First-principles data

Fe on In's site with added H near the interface of amorphous HfO2 on amorphous In2O3, 3.0 Å into the amorphous In2O3 from interface 1; TASK (remark: one site in one model; shallow levels aren't counted; includes a wider rearrangement of the stack; a more oxidized form may be more stable); stable charge with the Fermi level at the VBM of amorphous In2O3 4 e; stable charge with the Fermi level at the CBM of amorphous In2O3 1 e